Calculated properties

w-AlN, Ge_Al–Li_Al complex, charge 0, spin 1/2, about Cs symmetry, nucleus: N with 3 Al at 1.89 Å and 1 Li at 2.33 Å, with the most spin / HSE06 hybrid DFT / principal ¹⁴N hyperfine value (smallest in size): -13.5 MHz / principal ¹⁴N hyperfine value (middle in size): -13.5 MHz / principal ¹⁴N hyperfine value (largest in size): 91.4 MHz / core-polarization part of the isotropic ¹⁴N hyperfine coupling: -34.5 MHz
h-BN (P63/mmc), Be on B's site, at the measured lattice, charge 0, spin 1/2, about C2v symmetry, nucleus: N with 3 B at 1.44 to 1.45 Å, 2.45 Å from the atom with the most spin, mean of 2 alike / HSE06 hybrid DFT / principal ¹⁴N hyperfine value (smallest in size): -0.45 MHz / principal ¹⁴N hyperfine value (middle in size): -0.86 MHz / principal ¹⁴N hyperfine value (largest in size): 6.97 MHz / core-polarization part of the isotropic ¹⁴N hyperfine coupling: -2.65 MHz
beta-Si3N4 (P63/m), interstitial Ag, charge -2, spin 1/2, about Cs symmetry, nucleus: N with 4 Si at 1.75 to 1.93 Å, 1.92 Å from the atom with the most spin / HSE06 hybrid DFT (remark: this charge is never the stable one) / principal ¹⁴N hyperfine value (smallest in size): 2.71 MHz / principal ¹⁴N hyperfine value (middle in size): 2.71 MHz / principal ¹⁴N hyperfine value (largest in size): 15.9 MHz / core-polarization part of the isotropic ¹⁴N hyperfine coupling: -4.17 MHz